GeTiO₄ [Cmmm] / HSEsol / calculated band gap 2.78 eV
LaRu₂SiP [I4mm] / AM05 / mean atomic volume 16.8 Å3/atom
Cr₈NiPd [Cmmm] / MACE-MPA-0 (machine-learned potential) (remark: doubtful: the cell is unstable against strain in DFT) / bulk modulus K 184 GPa
SrPbCu₂O₂Se₂ [P3m1] / r2SCAN+rVV10 / DOS near E_F (about ±0.2 eV) 0.729 states/eV per atom
ordered Mg₀.₄Hg₀.₄Zn₀.₂S [R3m] / hybrid DFT (HSE06) / formation enthalpy -0.90 eV/atom
MgZrAuAg [F4̄3m] / DFT (r2SCAN) (remark: without LO-TO splitting) / top zone-centre optical mode 237 1/cm
HfIn2 [P4/mmm] / r2SCAN+D3(BJ) / formation enthalpy -0.19 eV/atom
Al₆TeO₁₂ [R3̄] / HSEsol / mean atomic volume 8.9 Å3/atom
Ca₄NPTe [Cmcm] / SOGGA11 (remark: doubtful: it includes the strain energy of another functional's geometry) / formation enthalpy -1.19 eV/atom
Ba2CuO2F [R-3m], -1% biaxial strain in the (0001) plane / DFT (r2SCAN) / elastic strain energy 0.988 meV per atom / average in-plane stress (tensile positive) -0.739 GPa
ordered W₀.₇₅Mo₀.₂₅C [Cmm2] / mBEEF / calculated band gap 0.00 eV
Re₉CN₂ [P6̄2m] / DFT-PBEsol / polycrystalline longitudinal elastic wave velocity v_l 6.143 km/s / aggregate shear-wave velocity V_S 3.499 km/s / Θ_D (elastic) 503.9 K
TaPdSi [Pnma] / DFT-PBEsol / formation enthalpy -0.68 eV/atom
Ca₃CoC₄ [C2/m], -0.5% biaxial strain parallel to (100) / DFT-PBEsol / DOS near E_F (about ±0.2 eV) 0.309 states/eV per atom / elastic strain energy 0.191 meV per atom / average in-plane stress (tensile positive) -0.430 GPa
CoPdSn₂ [P3̄m1] / PET-OMat-S (machine-learned potential) / bulk modulus K 109 GPa
anatase (titanium dioxide), +1.6% biaxial strain parallel to (001) / DFT (LDA) / elastic strain energy 5.453 meV per atom / average in-plane stress (tensile positive) 5.067 GPa